First-principles data

| Formula | Space group | Method | Result |
|---|---|---|---|
| Ca6Pd5In | Immm | r2SCAN | imaginary part of the interband dielectric function at 3 eV 4.3; imaginary part of the interband dielectric function at 5 eV 4.5 |
| Hf3Cu2In3 | P-62m | r2SCAN | imaginary part of the interband dielectric function at 3 eV 13; imaginary part of the interband dielectric function at 5 eV 12 |
| MgCo4B4 | P42/nmc | r2SCAN | optical dielectric constant (real part, 633 nm) -0.14; ε_2 at 633 nm 25 |
| YBiO2Se | P21/m | r2SCAN | ⟨V_Bader⟩(Y) 13.6 Å3; ⟨V_Bader⟩(Bi) 20.6 Å3; ⟨V_Bader⟩(O) 13.6 Å3; ⟨V_Bader⟩(Se) 35.2 Å3 |